First-principles data

(101) surface of α-cristobalite SiO2 with 4.9 Q³ silanols per nm², reaction O-Sn(NMe2)2(OH)* + H2O → O-Sn(NMe2)(OH)2* + HNMe2 (co-reactant's ligand exchange; following O-H* + Sn(NMe2)4 → O-Sn(NMe2)3* + HNMe2 and then O-Sn(NMe2)3* + H2O → O-Sn(NMe2)2(OH)* + HNMe2; the grafted Sn is bonded to one O of the surface), 1.63 nm² supercell by RPBE//r2SCAN+rVV10 (remark: r2SCAN+rVV10 missed its lab check on barriers) -> activation barrier (from the adsorbed state) 0.65 eV, transition-state energy (relative to the separated reactants) 0.21 eV, reverse barrier (from the adsorbed products) 1.07 eV, overall barrier (largest rise from any state to a later one, desorption included) 0.65 eV
amorphous InZnO_x (In/Zn = 5/1), O atom (bonded to 3 In and 1 Zn; 2.72 Å from the defect) at an O vacancy holding two H (charge 0; as two H on metals; the missing O was bonded to 2 In and 1 Zn; nearest metals Zn at 2.0 Å, In at 2.2 Å, In at 2.5 Å, Zn at 2.7 Å and In at 3.5 Å) by r²SCAN (remark: not checked against measurements; a learned potential made the glass; includes a lasting rearrangement of the glass; with the core hole its sign may differ) -> initial-state O 1s binding-energy shift (relative to its element's mean in the defect-free film) 0.03 eV, initial-state O 1s binding-energy shift (relative to the same atom without the defect) 0.00 eV
clean Ag(111), ordered monolayer of the phosphonic acid C2H7O3P (R-PO(OH)2 → RPO3H* + ½ H2, R = ethyl), 3.47 molecules per square nanometre, with 1 in the computational cell by BEEF-vdW on rev-vdW-DF2 geometries (remark: not checked against measurements) -> reaction energy per molecule (from the uncoated surface and the gas, negative if favourable) -0.81 eV, work function of the uncoated surface 4.68 eV
bond scission step Al(CH3)Cl2* → Al(CH3)Cl* + Cl* on the Al/Co-terminated (110) facet of CoAl decorated with Al adatoms at 13.2 nm⁻², surface cell area 0.91 nm² by r2SCAN+rVV10//rev-vdW-DF2 (remark: the same calculation in rev-vdW-DF2 missed its lab check on clean surfaces' barriers; the saddle has no imaginary mode on a rigid slab; the slab's lower magnetic state isn't used; a reactant or product has no intact minimum; further bonds break past the saddle) -> energy of the transition state relative to the gas-phase reactant -1.95 eV